Calculated properties

Cd2SeTe (space group I-42d) was studied in SevenNet-0+D3(BJ) (machine-learned potential), where its min. optical phonon freq. at Γ (imag. as negative) equals 31.95 1/cm.